DFT results

* β-silicon nitride (#176), (O$_{i}$–P$_{Si}$) defect complex, M$_{tot}$ = 0 μ_B at q = +1, M$_{tot}$ = 1 μ_B at q = 0, metastable state at q = +1: HSE (remark: it has rearranged away from the named sites; the pair isn't bound at some charges; from an extrapolated curve; such values missed their lab check) reorganisation energy λ for q = +1, starting at the q = 0 equilibrium geometry 1.82 eV
* hexagonal lanthanum oxide (#164), C$_{La}$, M$_{tot}$ = 1 μ_B at q = -2, M$_{tot}$ = 2 μ_B at q = -3, metastable state at q = -3: HSE (remark: it has rearranged away from the named sites; one charge is never the lowest (negative U); the same atoms are lower as another defect; from an extrapolated curve; such values missed their lab check) reorganisation energy λ for q = -3, starting at the q = -2 equilibrium geometry 0.88 eV, Huang–Rhys factor S for relaxation in charge state -3 from the geometry of charge state -2 30